Simulation summary

Within DFT (r2SCAN), rhombohedral Ag2 O6 Tc1 U1 (R3̄, No. 148) is found to have a net magnetization of 0.00 μB/atom. triclinic Na2 Ni3 O8 Ru1 (P1̄, No. 2) was studied in r2SCAN+U, where its calculated smallest direct band-gap energy E_g,dir equals 0.92 eV. LiBaSrAlO4 (Cmc21) was studied in DFT (PBE), where its volume equals 14.6 Å^3/atom. hexagonal As1 Fe1 Li1 (P6̄2m, No. 189) was studied in DFT (PBE), where its net magnetization equals 0.00 μB/atom. Within DFT (r2SCAN), tetragonal Ca1 La2 S4 (I4̄2d, No. 122) is found to have a volume of 23.6 Å^3/atom. monoclinic F5 Fe1 Ni1 (C2, No. 5) was studied in r2SCAN+U, where its calculated bandgap equals 2.77 eV. ThOTe (P4/nmm) was studied in r2SCAN+rVV10, where its mass density equals 9.58 g/cm3, its ΔE vs. competing phases equals -97 meV/atom and its atomisation energy per atom equals 6.86 eV atom⁻¹. In experiments on it, the density is 9.72 g/cm³ (PbFCl type, X-ray density, X-ray diffraction). Within r2SCAN+rVV10, K2RuF6 (P-3m1) is found to have a largest local moment of 1.15 μB and a saturation magnetisation μ_0M_s of 0.00 T. Within DFT (r2SCAN), monoclinic Co1 O6 Re1 Sr2 (P2₁/c, No. 14) is found to have a maximum spin polarization of the current over all directions of 0.0 %, a maximum altermagnetic spin splitting of 0.00 eV, an average altermagnetic spin splitting of 0.000 eV and an E(lowest non-altermagnetic order) − E(lowest altermagnetic order) of -6.8 meV per magnetic atom. hexagonal Ba1 K4 S3 (P6₃/mmc, No. 194) was studied in r2SCAN+rVV10, where its net magnetization equals 0.00 μB/atom. hexagonal Co3 Fe2 Sm1 (P6/mmm, No. 191) was studied in DFT (r2SCAN), where its volume equals 14.4 Å^3/atom. Within r2SCAN+rVV10, cubic C1 Ca1 Li2 (Fm3̄m, No. 225) is found to have a volume of 11.9 Å^3/atom. monoclinic Li5 S10 Ta3 (C2/m, No. 12) was studied in DFT (r2SCAN), where its enthalpy of formation equals -1.24 eV atom⁻¹. Within hybrid DFT (HSE06), scheelite-type NaReO₄ (remark: relaxed again to a volume 9% larger than its try's) is found to have a HSE06 bulk modulus of 25 GPa, a HSE06 shear modulus G of 11 GPa and a Young's modulus calculated with HSE06 of 28 GPa. trigonal Ba1 Mg1 P2 Zn1 (P3m1, No. 156) was studied in LAK, where its enthalpy of formation equals -0.95 eV atom⁻¹. hexagonal Ag4 Ge1 Te3 (P6₃/mmc, No. 194) was studied in DFT (PBE), where its net magnetization equals 0.00 μB/atom.